Calculations on 121Sb Mössbauer spectroscopy of orthorhombic Ba2Sb2S5 in Ima2, No. 46 with r2SCAN+rVV10 yield a mean isomer shift against InSb of -4.52 mm/s.

Calculations on 121Sb Mössbauer spectroscopy of orthorhombic Pd2Ca3Sb2 in Pbcm, No. 57 with r²SCAN yield a mean isomer shift against InSb of 1.95 mm/s.

Calculations on 121Sb Mössbauer spectroscopy of tetragonal RhNi3Ca2Sb4 in P-4m2, No. 115 with r²SCAN yield a mean isomer shift against InSb of 1.12 mm/s.

With r²SCAN, we obtain for 121Sb Mössbauer spectroscopy of orthorhombic Zr5Sb3 in Pnma, No. 62 a mean isomer shift against InSb of 2.13 mm/s.

With r²SCAN, we obtain for 121Sb Mössbauer spectroscopy of tetragonal Pt2SrSb2 in P4/nmm, No. 129 a mean isomer shift against InSb of 0.54 mm/s.

With r²SCAN, we obtain for 121Sb Mössbauer spectroscopy of tetragonal AgRh4Ca2Sb3 in P-4m2, No. 115 a mean isomer shift against InSb of 1.81 mm/s.

Calculations on 121Sb Mössbauer spectroscopy of monoclinic ReSbO2F8 in P21/c, No. 14 with r2SCAN+rVV10 yield a mean isomer shift against InSb of 9.59 mm/s.

Calculations on the 121Sb Mössbauer spectrum of SnSb6Te10 in R-3m with r2SCAN+rVV10 yield a mean isomer shift against InSb of -6.13 mm/s.

With r²SCAN, we obtain for 121Sb Mössbauer spectroscopy of tetragonal AuPd4La2Sb3 in P-4m2, No. 115 a mean isomer shift against InSb of 1.59 mm/s.

With r2SCAN+rVV10, we obtain for 121Sb Mössbauer spectroscopy of orthorhombic Y4CaSb5 in Immm, No. 71 a mean isomer shift against InSb of 1.19 mm/s.

With r²SCAN, we obtain for the 121Sb Mössbauer spectrum of Zr4SiSb7 in Pm a mean isomer shift against InSb of 0.19 mm/s.

Calculations on 121Sb Mössbauer spectroscopy of monoclinic RuNiSb4 in P2/m, No. 10 with r²SCAN yield a mean isomer shift against InSb of -0.50 mm/s.

With r²SCAN, we obtain for 121Sb Mössbauer spectroscopy of orthorhombic ordered Zr0.5Ti1.5Sb in Pmc21, No. 26 a mean isomer shift against InSb of 2.09 mm/s.

With r2SCAN+rVV10, we obtain for 121Sb Mössbauer spectroscopy of orthorhombic HgCaNa2Sb2 in Pmc21, No. 26 a mean isomer shift against InSb of 0.71 mm/s.

With r2SCAN+rVV10, we obtain for the 121Sb Mössbauer spectrum of MgSnSb in Cm a mean isomer shift against InSb of 0.79 mm/s.

With r2SCAN+rVV10, we obtain for the 121Sb Mössbauer spectrum of Ba7Sb3O2 in I4/mmm a mean isomer shift against InSb of 1.27 mm/s.